DFT results

Si(111) with one H on each top Si atom, etch step (*Si)2SiBr2 + Br2(g) → (*Si)SiBr3 + *SiBr (Br2 breaking the Si-Si back bond; once the site has reacted with 1 HBr), 1.15 nm² supercell | HSE06-D3(BJ)//r2SCAN+rVV10 (remark: not checked against measurements) | E_ads before reaction (negative = bound) -0.46 eV
hydroxylated α-cristobalite SiO2(101) (single silanols, 4.9 OH/nm²), reaction O-SiH(NMe2)2* + OH → O-SiH(NMe2)(OH)* + NMe2 (ligand's substitution by a radical; following O-H* + SiH(NMe2)3 → O-SiH(NMe2)2* + HNMe2; the grafted Si is bonded to one O of the surface), cell area 1.63 nm² | r2SCAN+rVV10 (remark: not checked against measurements; an electron probably moves, or a bond changes, on adsorption; the surface has already gained unpaired spins) | adsorption energy E_ads of the reactant (negative = exothermic) -2.05 eV